Computed values

At the r²SCAN level, tetragonal In2BiSb in No. 115 shows a Hill shear modulus of 18.72 GPa, a Young's modulus E in the Hill approximation of 48.55 GPa, an elastic modulus C11 of 68.29 GPa, an elastic modulus C12 of 19.91 GPa, an elastic modulus C13 of 31.36 GPa and an elastic modulus C33 of 56.14 GPa.